DFT results

1. 4H-CdI$_{2}$, 2D slab, N = 2 layers: r2SCAN+D3(BJ) average electron effective mass 0.46 m_0
2. Na$_{4}$SSe$_{5}$ [Cm]: DFT-LDA average electron effective mass 0.31 m_0
3. As$_{2}$GaIn$_{5}$P$_{4}$ [Pm]: WC average electron effective mass 0.04 m_0
4. C$_{5}$Pb$_{2}$Si$_{3}$ [C2]: DFT (PBE) average electron effective mass 0.31 m_0
5. Hf3ZrO8 [I-42m]: DFT (PBE) average electron effective mass 0.88 m_0
6. perovskite KMgF3 [Pm-3m]: DFT-LDA average electron effective mass 0.49 m_0
7. As$_{3}$Ga$_{4}$In$_{2}$P$_{3}$ [Cm]: DFT-LDA average electron effective mass 0.05 m_0
8. HfPtS$_{2}$Se$_{2}$ [Pm], 2D slab, 1 layer thick: PBE+D3(BJ) average electron effective mass 0.42 m_0
9. GaInSeTe [R3m]: revPBE+D3(BJ) average electron effective mass 0.10 m_0
10. GaI$_{3}$O$_{9}$ [P6$_{3}$]: DFT (r2SCAN) average electron effective mass 0.83 m_0
11. Br$_{2}$ClH$_{8}$ILi$_{4}$O$_{4}$ [Pm]: DFT (PBEsol) average electron effective mass 0.38 m_0
12. Pb2SbAs3O12 [P312]: DFT (r2SCAN) average electron effective mass 0.40 m_0
13. MoTe$_{4}$W [C2/m]: rVV10 (remark: doubtful) average electron effective mass 0.53 m_0
14. GeN$_{8}$Si$_{4}$Zr [Pm]: DFT (PBE) average electron effective mass 0.69 m_0
15. AlInO$_{3}$ [Cm]: DFT-LDA average electron effective mass 0.26 m_0
16. GaHgInTe$_{4}$ [I$\bar{4}$]: DFT (PBEsol) average electron effective mass 0.06 m_0
17. AlNbO$_{4}$ [Cmc2$_{1}$]: WC average electron effective mass 2.45 m_0
18. MoS$_{2}$Se$_{2}$W [Pm]: PBE+D3(BJ) (remark: doubtful) average electron effective mass 0.57 m_0
19. BiSbTe3 [R-3m], sheet, 1 layer: DFT-LDA average electron effective mass 0.09 m_0
20. Al$_{4}$AsIn$_{8}$P$_{10}$Sb [Cm]: DFT (PBEsol) average electron effective mass 0.09 m_0
21. Hf$_{3}$O$_{12}$Sr$_{4}$Zr [P4/m]: DFT (PBEsol) average electron effective mass 0.65 m_0
22. Ca2Ti2O5S [Amm2]: r2SCAN+rVV10 average electron effective mass 0.91 m_0
23. CuGaAsCl [Cc]: PBE+D4 (remark: doubtful: the gap is so narrow that the bands may be inverted) average electron effective mass 0.16 m_0
24. N$_{2}$STi$_{2}$ [Cmc2$_{1}$]: AM05 average electron effective mass 1.03 m_0